At the PBEsol on r2SCAN+rVV10 geometries level, an isolated slab of 4 cation layers cleaved from bulk rutile GeO2 (P42/mnm) along the (110) plane (2×1 cell, with 1 × (O replaced by 2 F) on each face per 36 Å² cell) (remark: not checked against measurements) shows a surface energy (mean of both faces, relative to the crystal and free HF and H2O at 0 K) of 0.39 J/m², an energy relative to the bulk rutile (P42/mnm) phase and free HF and H2O at 0 K of 109.3 meV per cation, an energy change from the bare film (per O replaced by 2 F, taking up HF and giving off H2O, negative if favorable) of -1.359 eV and a magnitude of the difference between its faces' vacuum levels of 0.00 eV. At the DFT-r2SCAN level, cleavage along a (100) plane doped with Rh at Cu sites in Cu (space group Fm-3m) (3.92 Rh per nm² or 1 per 4 primitive cells of the plane, neutral cell, cut between atomic planes 1.79 Å apart) (remark: not checked against measurements) shows a relaxed work of separation (both faces together) of 3.71 J/m². At the DFT-r2SCAN level, Ge dangling bond back-bonded to two Ge and one O near the GeO2/Ge(001) interface (0.9 Å into the Ge from interface 1, total charge 0, reaction: Ge• + HF → Ge-F + H) (remark: one path at one site in one model; a route with other bond changes is lower; an end point may not be fully relaxed; more than one step, with one saddle converged; the path dips below its start; the path dips below its end; only H's modes are counted, with one too many at the saddle; not checked against measurements) shows a zero-point correction to the forward barrier (with hydrogen) of -0.156 eV, a zero-point correction to the forward barrier (with deuterium) of -0.110 eV, a zero-point correction to the reverse barrier (with hydrogen) of 0.077 eV, a zero-point correction to the reverse barrier (with deuterium) of 0.054 eV, a zero-point correction to the reaction energy (with hydrogen) of -0.233 eV and a zero-point correction to the reaction energy (with deuterium) of -0.165 eV. At the HSE06 on r2SCAN geometries level, an O atom (bonded to 1 In and 2 Ga at 1.84 to 2.13 Å) in amorphous phase of In-Ga-Zn-O with 2:3:1 cation stoichiometry (defect-free, quenched sample 6) (remark: such values missed their lab check; a learned potential made the glass) shows a quadrupole coupling C_Q of ¹⁷O of 6.44 MHz. At the DFT-r2SCAN level, an O atom (bonded to 1 In and 3 Zn; 3.07 Å from the defect) at an O vacancy holding one H (charge -1; as H on metal; the missing O was bonded to 2 In and 2 Zn; nearest metals Zn at 1.9 Å, In at 2.1 Å, Zn at 2.7 Å, In at 3.0 Å and Ga at 3.2 Å) in amorphous phase of In-Ga-Zn-O with 1:1:2 cation stoichiometry (remark: not checked against measurements; a learned potential made the glass; metals trap two of the electrons, and in HSE06 such forms are almost never as stable as charge +1; without the cell's charged background, about 0.2 eV higher per unit of positive charge; with the core hole its sign may differ) shows an initial-state O 1s binding-energy shift (relative to its element's mean in the defect-free film) of 0.15 eV and an initial-state O 1s binding-energy shift (relative to the same atom without the defect) of -0.01 eV. According to RPBE//r2SCAN+rVV10, the etch step *Ti + *OH + HCl(g) → *Ti-Cl + H2O(g) (HCl turning OH into H2O) on hydroxylated anatase TiO2(001), with 4.7 terminal OH per nm² (1.28 nm² cell) (remark: not checked against measurements) has an activation barrier (from the adsorbed state) of 0.65 eV, a transition-state energy (relative to the separated reactants) of 0.44 eV and a reverse barrier (from the adsorbed products) of 0.11 eV. At the RPBE//rev-vdW-DF2 level, CH3CH(CH3)OH adsorbed on Ru(0001) precovered with 1.9 (Cp) per nm² (1.59 nm² cell) (remark: the same calculation in rev-vdW-DF2 missed its lab check on clean surfaces) shows an adsorption energy (negative if bound) of 0.28 eV. According to DFT-r2SCAN, V on W's site in WSi2 (space group I4/mmm) has a Bader charge of V of 0.84 e, a magnetic moment of V of 0 μB, a relaxation volume of -2.5 Å³, a shortest V-Si distance of 2.57 Å and a shortest V-W distance of 3.22 Å. At the r2SCAN+rVV10 on r2SCAN geometries level, one impact of a neutral 25 eV Kr atom on Si(100)-(2×1), with one H on each dimer atom (incident along the normal, on a line that passes 1.92 Å from Si 1.2 Å below the top and 0.14 Å from Si 2.5 Å below the top, slab at 0 K) (remark: not checked against measurements; the slab is thin for this impact; not converged with the k-mesh; a longer run might end differently; one trajectory, not a mean) shows a lasting energy change (of the relaxed slab holding the Kr and whatever left it, at rest, over the untouched slab and the free projectile) of 9.89 eV. According to harmonic transition-state theory on rev-vdW-DF2, the decomposition of N2O* to NO* + N* over Mo(110) in the presence of coadsorbed cyclopentadienyl (Cp) at 2.3 nm⁻² (1.75 nm² cell) (remark: this method missed its lab check on clean surfaces' barriers) has a log10 of the backward rate constant in s⁻¹ (300 °C, per site at unit coverages) of -8.2 and a log10 of the reaction probability per collision from the gas (300 °C, if the layer doesn't block it) of 0.0. At the rev-vdW-DF2 level, free-standing 2H-phase WS2 monolayer with one S atom replaced by NH3 (remark: such values missed their lab check) shows a transition level above valence band (+2/+1) of -0.66 eV, a transition level below conduction band (+2/+1) of 2.52 eV and a transition level relative to the vacuum level (+2/+1) of -6.59 eV. According to HSE06 on r2SCAN geometries, a Zn atom (neighbours O at 1.84, 1.85 and 1.96 Å; nearest metal Zn at 2.77 Å; 3.69 Å from the defect) at an O vacancy (charge +2; the missing O was bonded to 1 Ga and 3 Zn; nearest metals Ga at 1.8 Å, Zn at 2.0 Å, Zn at 2.3 Å, Zn at 2.5 Å and Ga at 2.9 Å) in amorphous phase of In-Ga-Zn-O with 1:1:4 cation stoichiometry (remark: such values missed their lab check; a learned potential made the glass) has a quadrupole coupling C_Q of ⁶⁷Zn of 55.8 MHz and a field-gradient asymmetry η of 0.55.